DFT results

According to r2SCAN+rVV10, Ga-doped monoclinic ZrO2 (P21/c) with Ga on 6.25% of cation sites and charge-compensating vacancies on 1.56% of O sites (in-plane lattice fixed to the polar phase's (001) plane at -3% biaxial strain, most stable orientation of this phase, one Zr30Ga2O63 special quasirandom structure) has a mean Bader charge of O of -1.33 e.